With r2SCAN+rVV10, we obtain for a (100)-oriented Cd₄Te₃Se surface (space group P4̄3m, No. 215) (outermost layer a half-occupied layer of Cd, subsurface 2 Te, from the bulk band edges) a valence band maximum below the vacuum level of 5.35 eV.

With r2SCAN meta-GGA, we obtain for the C-N pair (C_B–N_B) in h-BN (remark: some electrons of C_B–N_B(-2) may be the host's own; the host may rearrange around N_B(-1)) a complex binding energy for C_B (q = -1) + N_B (q = -1) → (C_B-N_B) (q = -2) (positive if bound) of 1.67 eV.

Calculations on an O vacancy in BaGeTeO₆ (space group P312, No. 149) with HSE06 hybrid DFT (remark: further charges may be stable) yield a charge-state transition level (+2/+1) referenced to the VBM of 2.36 eV, a charge-state transition level (+2/+1) under the CBM of 2.67 eV, a charge-state transition level (+1/0) referenced to the VBM of 2.39 eV and a charge-state transition level (+1/0) under the CBM of 2.64 eV.

Calculations on a neutral Al vacancy in InAl₃Sb₄ (space group P4̄3m, No. 215) (Al-rich) with r2SCAN+rVV10 yield an E_f of 2.96 eV.

Calculations on a (001)-oriented Cd₂Sn₂SbP₃ surface (space group C2, No. 5) (outermost layer a half-occupied layer of Sb, subsurface Cd, from the bulk band edges) with r2SCAN+rVV10 yield a valence band maximum below the vacuum level of 4.58 eV.

Calculations on a (010)-oriented Sc₈RhPd₂ surface (space group C2/m, No. 12) (outermost layer Sc₈RhPd₂, subsurface Sc₈RhPd₂) with r2SCAN meta-GGA yield a work function φ of 3.53 eV.

With RPA+ on r2SCAN's orbitals, we obtain for O-vacancy-assisted migration of O-site N in Al₂O₃ (corundum, q=+1) (remark: this method missed its lab check) a ΔE_m for three-dimensional migration of 2.78 eV.

With r2SCAN meta-GGA, we obtain for a (101)-oriented Ga₂SiSe surface (space group I4̄2d, No. 122) (outermost layer a half-occupied layer of Ga, subsurface Se, from the bulk band edges) an E_vac − E_CBM of 3.60 eV.

Calculations on a (101)-oriented HfFeSi surface (space group Pnma, No. 62) (outermost layer HfSi, subsurface Hf) with r2SCAN meta-GGA yield a site-projected magnetic moment of the outermost Fe atoms of 2.61 Bohr magnetons.

Calculations on Ba₂MgPd₂Al (space group Ibam, No. 72) with r2SCAN+rVV10 yield a bulk interlayer spacing of 8.71 Å and a closest atomic contact between neighboring layers of 4.28 Å.

With r2SCAN with HSE06 band edges, we obtain for O vacancy in Ag10Si4O13 (space group P-1) (site 2i at 0.02 0.79 0.12, in equilibrium with the phases into which the crystal would decompose) (remark: further charges may be stable) a formation energy E_f of the defect with charge 0 for a Fermi level at the top of the valence band of 3.00 eV.

With r2SCAN meta-GGA, we obtain for a (101̄1)-oriented Mg₃N₂ surface (space group R3̄c, No. 167) (outermost layer a half-occupied layer of Mg, subsurface N, Mg and Mg) a shift of the outer Mg atoms toward the vacuum, relative to the slab midplane of -0.34 Å.